DFT results

Task: estimate the r2SCAN+rVV10 result for a wurtzite-type Al0.67Sc0.33N(0001) capacitor with Ti-terminated TiN(111) electrodes at zero bias (8 cation planes thick, ordered alloy with zigzag chains of the rarer cation, rock-salt TiN strained to fit the film, abrupt single-domain model, with 1 N added for each outermost cation at its top interface, polarized away from the top interface, at the interface that the polarization points away from) (remark: not checked against measurements; the electrode is strained by up to 5.6%; an electrode reconstructed).
Answer: areal density of contacts from the film's Sc to the electrode's Ti 7.2 per nm², shortest length of contacts from the film's Sc to the electrode's Ti 2.95 Å and mean length of contacts from the film's Sc to the electrode's Ti 3.45 Å